1. monoclinic AcLiSb₂Se [Cm], wavelength: 1064, thickness: 10: r²SCAN+rVV10, from the optical spectrum free-carrier plasma frequency ωp 3.40 eV
2. CaAu2BeGa [P4/nmm]: r2SCAN meta-GGA ΔHf -0.48 eV per atom
3. triclinic Be₂GeO₄ [P1̄]: HSE06 hybrid DFT computed energy gap 5.50 eV
4. trigonal BaIn₄P₄Sr [P3̄m1]: HSE06 hybrid DFT computed minimum vertical gap between the valence and conduction bands 0.81 eV
5. tetragonal B₂CuIr₅Zn₂ [P4/mbm]: a learned potential, at 300 K with vibrations, on a structure that the potential relaxed and DFT didn't volume at 300 K from a machine-learned potential including vibrational effects 12.45 Å³/atom
6. trigonal MoS₂Se₄W₂ [P3m1]: r²SCAN+D4 me* 0.43 m_e
7. tetragonal Pt₄RbSi₃ [P4/mmm]: r2SCAN meta-GGA net magnetic moment μ 0.00 μB per atom
8. tetragonal AlNaSe₂ [I4/mcm]: HSE06+D3 ΔHf -1.20 eV per atom